DFT-LDA run on PdNiSi2 (Pmc21), (010) surface, 5.8 Å film (remark: doubtful: it includes the strain energy of another functional's geometry) finished: surface energy = 2.3 J/m²
GGA-PBEsol run on HfO2 (P42/nmc), (100) surface, 5.4 Å film finished: electron affinity = 2.3 eV; vs expt.: HfO2 (phase not stated): electron affinity 2.7 eV
DFT-LDA run on Sc2Ni2SnTe (R3m), (11-20) surface plane, 4.3 Å film finished: ionization energy = 3.9 eV
DFT-LDA run on ordered InSe0.5S0.5 (C2/m), two-dimensional (2D) nanosheet, 2 layers finished: cleavage energy = 0.5 J/m²
MACE-MPA-0 (machine-learned potential) run on boron monophosphide, two-dimensional (2D) nanosheet finished: highest zone-centre vibration of the computed cell = 748.9 cm⁻¹
HSE06@PBE run on GaAlS3 (C2/m), (001) surface plane, 13.8 Å film finished: theoretical band gap = 2.4 eV
GGA-PBEsol run on tantalum mononitride (P63/mmc) finished: density of states within about 0.4 eV of the Fermi level = 0.244 states/eV per atom
PW91 run on fluorite-type platinum dialuminide (Fm-3m), (111) surface plane, 10.2 Å film finished: work function = 4.2 eV